Simulation summary

Task: estimate the rVV10 result for a sheet of Sb6S4Se2Te3 [Cm] (2 layers) (remark: doubtful).
Answer: electron affinity 4.7 eV

Q: What does DFT-r2SCAN give for TlAsTe2 [R3m]?
A: The lattice constant a is 4.207 Å and the lattice constant c is 24.45 Å.

Q: What does DFT-PBEsol give for hexagonal Ni3InBi(11-20) surface [P-6m2] (6.4 Å film)?
A: The density of states within about 0.2 eV of the Fermi level is 0.850 states/eV per atom.

Q: What does DFT-PBEsol give for a N-for-O substitution (2-fold site) in triclinic silver arsenate [P-1] (1 in 16) (remark: doubtful: the moment doesn't fit the electron count, so bands are partly filled on this k-mesh)?
A: The net spin moment of the cell is 0.859 μB and the largest spin moment on one atom is 0.157 μB.

Q: What does DFT-HSE06 give for tetragonal Zr5RuCo4(101) surface [P4/mmm] (9.3 Å film)?
A: The net moment is 0.4 μB per atom.

Task: estimate the DFT-r2SCAN result for W substituting for Pd in MoSi2-type Ti2Pd [I4/mmm] (20% W).
Answer: lattice constant a 3.118 Å, lattice constant c 9.825 Å, mean distance from the doped site to its 8 nearest neighbours 2.694 Å and change in volume per atom -0.074 %

Task: estimate the DFT-PBEsol result for orthorhombic Cd4Se3S [Amm2].
Answer: mean distance from S to its 4 nearest neighbours 2.552 Å

Q: What does HISS give for monoclinic TaOI2 [C2/m]?
A: The mean electron mass is 0.78 electron masses.

Task: estimate the r2SCAN+rVV10 result for tetragonal ZrAl2Si(100) surface [I4/mmm] (9.6 Å film).
Answer: work function 4.5 eV

Task: estimate the rMGGAC result for the (110) surface of BeO [F-43m] (13.4 Å film).
Answer: ionization potential 7.7 eV

Task: estimate the DFT-HSE06 result for hexagonal cesium magnesium bromide(10-10) surface [P6_3/mmc] (6.5 Å film).
Answer: surface energy 0.1 J/m²

Task: estimate the DFT (LDA) result for a La-for-Sr substitution in monoclinic SrPt3P [C2/m] (1 in 6) (remark: doubtful: it includes the strain energy of another functional's geometry).
Answer: substitution energy -1.0 eV